First-principles data

SiO₂ on pseudomorphic Si₀.₇₅Ge₀.₂₅(001) with the in-plane lattice constant of Si, Si dangling bond (backed by two Si and one Ge, a model of the Pb1 centre) near the interface, 1.0 Å into the Si0.75Ge0.25 from interface 1, total charge 0, reaction: Si• + H2 → Si-H + H by r2SCAN (remark: one path at one site in one model; only H's modes are counted; the same calculation in HSE06 missed its lab check) → zero-point energy correction to the forward activation energy, with hydrogen -0.129 eV, ΔE_ZPE‡ (forward, D) -0.091 eV, ΔZPE‡_rev (H) 0.009 eV, zero-point energy correction to the reverse barrier for deuterium 0.006 eV, ZPE(final state) − ZPE(initial state), H isotope -0.138 eV, reaction ZPE change, products minus reactants, with D -0.098 eV
regular O atom near the a-SiO₂/a-InGaZnO₄ interface, 0.1 Å into the amorphous SiO2 from interface 2, total charge +1, reaction: O-H → H on another O, sought towards the channel's middle by r2SCAN (remark: one path at one site in one model; only H's modes are counted; not checked against measurements) → zero-point energy correction to the forward activation energy, with hydrogen -0.101 eV, ΔE_ZPE‡ (forward, D) -0.071 eV, ΔZPE‡_rev (H) -0.135 eV, zero-point energy correction to the reverse barrier for deuterium -0.095 eV, ZPE(final state) − ZPE(initial state), H isotope 0.034 eV, reaction ZPE change, products minus reactants, with D 0.024 eV
near-interface Si dangling bond with three O neighbours in SiO₂ on the polar 4H-SiC surfaces, 4.6 Å into the amorphous SiO2 from interface 1, the Si face, (0001), of 4H-SiC against SiO2, total charge 0, reaction: Si-H → bare Si + H on a nearby anion by r2SCAN (remark: one path at one site in one model; only H's modes are counted; the same calculation in HSE06 missed its lab check) → zero-point energy correction to the forward activation energy, with hydrogen -0.077 eV, ΔE_ZPE‡ (forward, D) -0.055 eV, ΔZPE‡_rev (H) -0.135 eV, zero-point energy correction to the reverse barrier for deuterium -0.096 eV, ZPE(final state) − ZPE(initial state), H isotope 0.058 eV, reaction ZPE change, products minus reactants, with D 0.041 eV
regular O atom near the a-HfO₂/a-InGa₃Zn₂O₈ interface, 1.7 Å into the amorphous InGa3Zn2O8 from interface 2, total charge +1, reaction: O-H → H on another O, sought towards the channel's middle by r2SCAN (remark: one path at one site in one model; only H's modes are counted, with one too many at the saddle; not checked against measurements) → zero-point energy correction to the forward activation energy, with hydrogen -0.072 eV, ΔE_ZPE‡ (forward, D) -0.051 eV, ΔZPE‡_rev (H) -0.078 eV, zero-point energy correction to the reverse barrier for deuterium -0.055 eV, ZPE(final state) − ZPE(initial state), H isotope 0.005 eV, reaction ZPE change, products minus reactants, with D 0.004 eV